DFT results

crystal & symmetry & case & method & surface energy σ [J/m^2] \\
\hline
Hf4AlC2N & P63/mmc & (10-11) surface & r²SCAN & 2.18 \\
Ta$_{2}$Sn & I4/mmm, no. 139 & (103) surface plane & r²SCAN & 1.87 \\
PrNiZn & P$\bar{6}$2m, no. 189 & (21$\bar{3}$0) surface plane, no spin & r²SCAN & 1.19 \\
Hg$_{3}$TeS$_{2}$ & Cc, no. 9 & (021) surface plane & r²SCAN & 0.28 \\